| compound | symmetry | functional | density [g/cm³] | energy above competing phases [meV/atom] | cohesive energy [eV/atom] | states at Fermi level [per eV per atom] |
|---|---|---|---|---|---|---|
| Mg2Au5Ga | Pbam | r2SCAN | 13.40 | 32 | 3.29 | 0.25 |